Computed values

RuSi0.5Ge0.5 (P213), random alloy by r2SCAN => mean atomic volume 13.7 Å^3/atom
Al0.5Ga0.5N (P63mc), random alloy by r2SCAN => mean atomic volume 10.9 Å^3/atom